Simulation summary

At the optB88-vdW//rev-vdW-DF2 level, the elementary step CH3NC(CH)O* + * → CH3NC(C)O* + H* on Ru(10-11) (remark: not checked against measurements) shows a reaction energy (each species adsorbed separately) of -0.23 eV.
According to optB88-vdW//rev-vdW-DF2, the reaction H2O* + O* → 2 OH* on Si-terminated C54-TiSi2(111) (remark: not checked against measurements) has a reaction energy (each species adsorbed separately) of -0.21 eV.
At the rev-vdW-DF2//r2SCAN+rVV10 level, the reaction Hf(NO3)4 → HfN4O12* (with its ring open) at a full inhibitor layer of aniline (bound by aniline → C6H6N* + ½ H2; 5.4 per nm²) on bare Cu(111) surface (lateral cell area: 1.48 nm²) (remark: not checked against measurements; a surface atom is drawn up, over an unknown barrier) shows a reaction energy (from the separated reactants to the adsorbed products) of 0.11 eV.
According to rev-vdW-DF2, the reaction SiCl2CH3* → SiClCH3* + Cl* on Si-terminated IrSi(011) (axes b < a < c) (remark: not checked against measurements) has a reaction energy (each species adsorbed separately) of -0.57 eV.
At the rev-vdW-DF2//r2SCAN+rVV10 level, the etch step (*Si)2SiF2 + H2O2(g) → (*Si)SiF2(OH) + *Si(OH) (H2O2 breaking the Si-Si back bond; once the site has reacted with 1 HF) on Si(100)-(2×1), with one H on each dimer atom (1.18 nm² cell) (remark: not checked against measurements) shows a reaction energy (from the separated reactants to the product) of -4.52 eV and a reaction energy (from the separated reactants to the product, at the best site found) of -4.73 eV.
According to r2SCAN+rVV10//rev-vdW-DF2, the surface reaction TaBr5* + AlCl2* ⟶ TaBr4* + AlBrCl2* on the Al-terminated Al3Ta(110) slab (remark: this method puts whole depositions too far uphill) has a reaction energy (each species adsorbed separately) of -1.51 eV.
At the rev-vdW-DF2//r2SCAN+rVV10 level, the reaction N-H* + Hf(NMe2)4 → N-Hf(NMe2)3* + HNMe2 (Hf(NMe2)4 = tetrakis(dimethylamido)hafnium) at a full inhibitor layer of HCOOH (bound by HCOOH + NH2* → CHO2* + NH3; 4.3 per nm²), less one molecule per cell, on a-Si3N4 with 4.3 NH2/nm² and 4.3 NH/nm² (lateral cell area: 1.16 nm²) (remark: not checked against measurements; its edge-sharing tetrahedra may be unusually reactive; one patch of a glass that a learned potential made; the slab has a lower form) shows a reaction energy (from the separated reactants to the adsorbed products) of -0.82 eV.
According to optB88-vdW//rev-vdW-DF2, the reaction W(CH3)2* → W(CH3)* + CH3* on Si-terminated tetragonal WSi2(112) (remark: this method puts whole depositions too far uphill) has a reaction energy (each species adsorbed separately) of -0.64 eV.
According to optB88-vdW//rev-vdW-DF2, the reaction Rh(cyclo[CCHCHCHCH])(CO)2* → Rh(CO)2* + cyclo[CCHCHCHCH]* on Rh(111) (remark: this method puts whole depositions too far uphill; a ligand is bound by another atom than usual) has a reaction energy (each species adsorbed separately) of 0.72 eV.
According to optB88-vdW//r2SCAN+rVV10, the reaction [C2H3O2]* + CoCp2 → C5H5* + [C2H3O2]Co(C5H5) (CoCp2 = bis(cyclopentadienyl)cobalt) at a full inhibitor layer of acetic acid (bound by AcOH + OH* → C2H3O2* + H2O; 0.7 per nm²) on SiOCH model surface of methylated a-SiO2 (2.8 Si-CH3/nm², 1.4 OH/nm²) (lateral cell area: 1.45 nm²) (remark: not checked against measurements; one patch of a glass that a learned potential made; the slab may have a lower form) has a reaction energy (from the separated reactants to the separated products) of 1.32 eV.
At the rev-vdW-DF2//r2SCAN+rVV10 level, the reaction Et* → CH2=CH2* + H* (ligand's decomposition on a metal; following C2H6 → Et* + H) on bare Mo(110) surface (1.12 nm² slab cell) (remark: not checked against measurements) shows a reaction energy of -0.05 eV and a reaction energy (to the product, at the best site found) of -0.57 eV.
At the HSE06-D3(BJ)//r2SCAN+rVV10 level, the reaction O-[C3H9Si]* + MoCl5 → O-MoCl4* + [C3H9Si]Cl at a full inhibitor layer of (dimethylamino)trimethylsilane (bound by SiMe3(NMe2) + H* → SiC3H9* + C2H7N; 3.0 per nm²), less one molecule per cell, on hydroxylated m-ZrO2(-111) slab carrying 4.5 bridging OH per nm² (lateral cell area: 1.33 nm²) (remark: not checked against measurements; other bonds change too) shows a reaction energy (from the separated reactants to the adsorbed products) of -3.34 eV and a reaction energy (from the separated reactants to the separated products) of -2.58 eV.
According to rev-vdW-DF2, the reaction Mo(C6H6)* → Mo(cyclo[CCHCHCHCHCH])* + H* on Si-terminated tetragonal MoSi2(112) precovered with 9.7 Si per nm² (simulation cell of 1.24 nm² in the surface plane) (remark: this method puts whole depositions too far uphill; the surface itself rearranges; the layer rearranges into a lower form than its reference; the layer has a lower arrangement that the search missed) has a reaction energy (each species adsorbed separately) of 0.29 eV.
At the optB88-vdW//r2SCAN+rVV10 level, the reaction Mo(CO)6 → Mo(CO)5* + CO* on bare cubic TaN(100), distorted (lateral cell area: 1.54 nm²) (remark: not checked against measurements; a structure isn't fully relaxed; its electronic state is in doubt; the ideal slab's distortion is peculiar to this cell) shows a reaction energy (from the separated reactants to the adsorbed products) of -2.64 eV.
According to optB88-vdW//r2SCAN+rVV10, the reaction Et2S2 → C2H5S* + C2H5S* (Et2S2 = diethyl disulfide) on bare W(110) surface (lateral cell area: 1.13 nm²) (remark: not checked against measurements) has a reaction energy (from the separated reactants to the adsorbed products, with the surface annealed) of -4.85 eV.
At the rev-vdW-DF2//r2SCAN+rVV10 level, the reaction Ru(tmm)(CO)3 → Ru(tmm)(CO)2* + CO (Ru(tmm)(CO)3 = tricarbonyl(trimethylenemethane)ruthenium) at a full inhibitor layer of butylphosphonic acid (bound by BuPO3H2 + OH* → PC4H10O3* + H2O; 1.4 per nm²), less one molecule per cell, on a-WO3 with 4.1 OH/nm² (W native oxide model) (lateral cell area: 1.46 nm²) (remark: not checked against measurements; one patch of a glass that a learned potential made) shows a reaction energy (from the separated reactants to the adsorbed products) of 0.76 eV and a reaction energy (from the separated reactants to the separated products) of 1.03 eV.
According to HSE06-D3(BJ)//r2SCAN+rVV10, the reaction [C2H3O2]* + MoCl5 → Cl* + [C2H3O2]MoCl4* at a full inhibitor layer of acetic acid (bound by AcOH + OH* → C2H3O2* + H2O; 5.4 per nm²) on amorphous Al2O3 with 7.2 OH per nm² (1.11 nm² cell) (remark: not checked against measurements; one patch of a glass that a learned potential made; other bonds change too; the reference layer relaxed to a lower form; the slab has a lower form) has a reaction energy (from the separated reactants to the adsorbed products) of -0.15 eV.
At the HSE06-D3(BJ)//r2SCAN+rVV10 level, the reaction H* + H* → H2(g) (recombinative desorption) at the two atoms of one dimer (Si-H and Si-H) on H-covered Si(001)-2×1, with one As atom just under the site (2.36 nm² slab cell) (remark: not checked against measurements; its electronic state is in doubt) shows a reaction energy (to the separated products) of 1.22 eV, a reaction energy (to the adsorbed products, before desorption) of 1.16 eV and a desorption energy of the gaseous product of 0.06 eV.
According to rev-vdW-DF2, the dissociation of adsorbed HCN into adsorbed CH and N on the Al/Ni-terminated NiAl(110) surface (remark: not checked against measurements) has a reaction energy (each species adsorbed separately) of -0.12 eV.
According to RPBE//rev-vdW-DF2, the surface reaction MoI4* + Si* → MoI3* + SiI* on the Si-terminated Mo5Si3(110) surface (remark: this method puts whole depositions too far uphill) has a reaction energy (each species adsorbed separately) of -1.92 eV.
At the ωB97M-V//r2SCAN+rVV10 with a CCSD(T) cluster correction level, the reaction SiH2Cl* → SiH* + HCl(g) (elimination from an adsorbed fragment; the group's Cl leaves with one of its own H atoms) at the two atoms of one dimer (Ge-SiH2Cl and Ge-H) on 2×1-reconstructed Ge(001), otherwise H-terminated (2.56 nm² slab cell) (remark: not checked against measurements) shows a reaction energy (to the separated products) of 2.78 eV, a reaction energy (to the adsorbed products, before desorption) of 2.56 eV and a desorption energy of the gaseous product of 0.23 eV.
According to r2SCAN+rVV10//rev-vdW-DF2, the reaction cyclo[CH2CH2CHCHCH]* → CpH* + H* on Al/Co-terminated CoAl(110) (remark: not checked against measurements; the slab's lower magnetic state isn't used) has a reaction energy (each species adsorbed separately) of -0.93 eV.
According to rev-vdW-DF2, dissociation of adsorbed SiBr3Cl into SiBr3* and Cl* on Si-terminated NbSi2(10-12) (remark: not checked against measurements) has a reaction energy (each species adsorbed separately) of -1.40 eV.
At the optB88-vdW//rev-vdW-DF2 level, the β-Mo2N(001) surface reaction NH3(ad) + Cl(ad) → NH2(ad) + HCl(ad) (Mo/N termination) (remark: not checked against measurements; the program warned about an electronic state) shows a reaction energy (each species adsorbed separately) of 1.75 eV.